Simulation summary

Si on C's site next to Si on C's site in 4H-SiC (space group P63mc) (4H polytype, charge 0, Cs symmetry, local vibrational mode: the 3rd highest of 5, in a phonon gap) was studied in r2SCAN (remark: its lab check passed, but had no case like this), where its vibrational frequency in the harmonic approximation equals 675 1/cm and its wavenumber ν̃ in the harmonic approximation (Si-30 replacing Si-28 on the defect's Si site) equals 665 1/cm.